Si3N4 (amorphous, 4.3 NH2 + 4.3 NH per nm²), surface Si atom (bonded to 4 N, and to O of the adsorbate; 1.7 Å below the adsorbate-free surface's top heavy atom) beside intact adsorbed MeCHO, coverage 0.86 per nm² by r2SCAN ΔSCF on r2SCAN+rVV10 geometries (remark: its lab check passed, but had no case like this; one small patch, and a learned potential made the glass; the surface is metastable, as it has a lower form; at best metastable, as a reacted form is lower) => Si 2p3/2 BE (vs. E_vac of the adsorbate-free surface, one-point calibration to experiment) 105.40 eV, binding energy offset of the silicon 2p3/2 photoemission peak from the substrate's own peak 0.17 eV, initial-state part of BE(Si 2p3/2) − BE(substrate Si 2p3/2) 0.14 eV, Si 2p3/2 core-level shift from the substrate line (final-state part only) 0.03 eV
bare CoSi2(111), ending in a Si-Co-Si trilayer, surface Si atom (bonded to 3 Co and 3 Si, and to F of the adsorbate; 0.2 Å below the adsorbate-free surface's top heavy atom; one of 3 alike) beside reacted ClF3 (split into Cl (on Si) and 3 × F (on Si)), coverage 0.91 per nm² by PBEsol ΔSCF on r2SCAN+rVV10 geometries (remark: its lab check passed, but had no case like this; other products may be lower) => Si 2p3/2 core-level binding energy relative to EF (calibrated against one experimental peak) 100.34 eV, binding energy offset of the silicon 2p3/2 photoemission peak from the substrate's own peak 0.77 eV